Crystal; Space group; Method; Result
orthorhombic Pd4PbGeAs2(101) slab; Imm2; r2SCAN+rVV10; surface energy 0.96 J/m2
CoAuO2; P63/mmc; r2SCAN meta-GGA; magnetic moment 0.00 μB/atom